Calculated properties

Rb$_{3}$Ho$_{2}$I$_{9}$(10-10) surface in P6$_{3}$/m, hexagonal by DD-RSH-CAM, as a correction to r2SCAN+rVV10 (remark: 4f levels left out) → IP (DD-RSH-CAM) 7.07 eV, EA (DD-RSH-CAM) 1.38 eV
chalcopyrite AgInS2 in I-42d, Cl on S's site by the study of a defect (r2SCAN+rVV10, against HSE06's band edges) → mid-gap defect formation energy in the most favourable chemical-potential limit 0.71 eV
LiMg$_{4}$RhF$_{12}$ in I4$_{1}$md, tetragonal by DFT (r2SCAN) → ρ 3.65 g/cc, energy relative to the most stable decomposition products 36 meV/atom, cohesive energy E$_{c}$ 4.64 eV/atom
MgSi$_{4}$C$_{4}$O in P3m1, trigonal by r2SCAN+rVV10 → E$_{form}$ -0.84 eV/atom
Ca$_{3}$PbSnAs$_{2}$Se$_{2}$ in R-3m, rhombohedral by r2SCAN+rVV10 → E$_{form}$ -1.38 eV/atom
Ge$_{2}$S$_{3}$ in P-31m, trigonal by DFT (r2SCAN) → E$_{form}$ -0.35 eV/atom
Lu$_{12}$AuTa$_{3}$O$_{26}$(O$_{2}$) in P2, monoclinic by r2SCANh → magnetic moment 0.00 μB per atom
La2W3O12 in C2/c by hybrid DFT (HSE06) → volume per atom 15.3 Å3/atom
LaBO$_{3}$ in Pnma, orthorhombic by hybrid DFT (HSE06) → computed min. direct gap 6.70 eV, ρ 5.31 g/cc, energy relative to the most stable decomposition products -62 meV/atom [experiment: LaBO3 (high-temperature monoclinic, P21/m): density = 5.12 g/cm³ (X-ray density)]
Sr$_{4}$La$_{3}$Pd$_{17}$ in P-43m, cubic, neutral V$_{\mathrm{Pd}}$ defect by DFT (r2SCAN) → change in total supercell magnetisation on introducing a vacancy 0.00 μB
In(NO$_{3}$)(OH)F(001) surface in C2/m, monoclinic, atoms: as cut by r2SCAN+rVV10 → ionization potential (semilocal DFT) 8.62 eV, semi-local DFT electron affinity (EA) 4.81 eV
GdO in P-3m1 by r2SCAN+rVV10 → volume per atom 17.5 Å3/atom
UO$_{2}$Cl$_{2}$ in Pnma, orthorhombic by G₀W₀@r2SCAN → bandgap calculated with G0W0 5.08 eV
ordered RuGe$_{0.5}$Si$_{0.5}$ in Pmma, orthorhombic by DFT (r2SCAN) → ρ 9.67 g/cc, energy relative to the most stable decomposition products 45 meV/atom, cohesive energy E$_{c}$ 5.71 eV/atom, electronic density of states at the Fermi level N(E$_{F}$) 0.15 per eV per atom
CsUV$_{3}$O$_{11}$ in P-1, triclinic by DFT (r2SCAN) → modulus of rigidity 28 GPa, Young's modulus E 74 GPa
MgZnS2 in Pna21, (210) surface by DFT (r2SCAN) → E$_{surf}$ 0.56 J/m^2
Y2Ni3Ga in R-3m by RPBE → N adsorption energy (RPBE) -1.18 eV
Sc$_{4}$Ti$_{20}$N$_{13}$ in C2/m, monoclinic by DFT (r2SCAN) → B$_{0}$ 201 GPa
Zn$_{2}$AuInSe$_{4}$ in I-42m, tetragonal by hybrid DFT (HSE06) → volume per atom 25.3 Å3/atom
GaMo$_{7}$Si$_{15}$AsO$_{48}$ in P1, triclinic by r2SCAN+U → ρ 3.89 g/cc, energy relative to the most stable decomposition products 99 meV/atom
Cu$_{2}$V$_{2}$O$_{7}$ in Cmcm, orthorhombic by r2SCAN+U+rVV10 → modulus of rigidity 35 GPa, Young's modulus E 90 GPa
CsLi$_{14}$TaSb$_{4}$S$_{20}$ in P2$_{1}$, monoclinic by r2SCAN+rVV10 → volume per atom 23.0 Å3/atom
Ba$_{3}$In$_{2}$As$_{4}$ in C2/c, monoclinic by r2SCAN+rVV10 → ρ 5.42 g/cc, energy relative to the most stable decomposition products -23 meV/atom, cohesive energy E$_{c}$ 3.77 eV/atom
MgCoSi(101) surface in Pnma, orthorhombic by RPBE → RPBE E$_{ads}$(N$_{2}$, molecular) -0.45 eV